DFT results

formula; space group; method; remark; result
La₆S₅; C2/m; r2SCAN+rVV10; -; "mean Bader basin volume (La) 26.2 Å³; mean Bader basin volume (S) 27.9 Å³"
Mg₃Au₄Al₂; C2/m; r²SCAN; -; formation energy -0.5 eV per atom
C7H8O2; P21/c; r2SCAN+rVV10; -; "nearest neighbours (C–H) 1.08 Å; nearest neighbours (C–O) 1.22 Å; nearest neighbours (C–C) 1.47 Å"
HfZrTiNi₄As₄; Pm; r²SCAN; -; "quadrupole coupling size (Zr) 23.6 MHz; highest NQR line (Zr) 6.25 MHz; field gradient Vzz (Ti) -2.21 ×10²¹ V/m²; field gradient's asymmetry (Ti) 0.39; quadrupole coupling size (Ti) 13.2 MHz; highest NQR line (Ti) 2.79 MHz"
SrCuAu₄Sn₂; R3̄m; r²SCAN; elastically unstable; "elastic constant (C11) 113 GPa; elastic constant (C12) 73.6 GPa; elastic constant (C13) 42.5 GPa; elastic constant (C33) 82.1 GPa; elastic constant (C44) 2.4 GPa; elastic constant (C14) -8.9 GPa"
C₁₀H₁₃Cl₂NO₄; P1̄; r2SCAN+rVV10 shifted to the HSE06 gap; -; "calculated onset above band gap 0.06 eV; onset of direct absorption at 10 per μm 3.32 eV; direct absorption at 589 nm 0.00 per μm; efficiency of an ideal solar cell 0.5 μm thick by direct absorption 11.5 %"
C₂S₂Cl₄; P2₁/c; r2SCAN+rVV10; -; "energy above hull 214 meV/atom; cohesive energy 3.37 eV/atom; density 2.23 g/cm³"
Ca₂LaIrO₆; P2₁/c; r²SCAN; -; "electrons per atom (filled shells, La 5d) 1.3; band centre from the Fermi level (filled shells, La 5d) -3.94 eV; electrons per atom (filled shells, La 4f) 0.3; band centre from the Fermi level (filled shells, La 4f) -2.80 eV; electrons per atom (filled shells, Ir 5d) 6.3; band centre from the Fermi level (filled shells, Ir 5d) -4.52 eV"
Lu₂OsPd; P4/mmm; r²SCAN; -; calculated band gap with spin-orbit coupling 0.00 eV
La₆Os₂PtBr₃; C2/m; r2SCAN+rVV10; -; "states at the Fermi level per eV per atom of its element (La 5d) 0.50; states at the Fermi level per eV per atom of its element (La 4f) 0.040; states at the Fermi level per eV per atom of its element (Os 5d) 0.080; states at the Fermi level per eV per atom of its element (Pt 5d) 0.036; states at the Fermi level per eV per atom of its element (Br 4p) 0.036"
CuAlGeS₄; I4̄; r²SCAN; -; "quadrupole coupling size (Al) 0.303 MHz; highest NQR line (Al) 0.091 MHz; field gradient Vzz (Ge) -0.37 ×10²¹ V/m²; field gradient's asymmetry (Ge) 0.00; quadrupole coupling size (Ge) 1.76 MHz; highest NQR line (Ge) 0.294 MHz"
Rb3TaTeSe3; R3m; r²SCAN; -; r2SCAN gap without the coupling 2.36 eV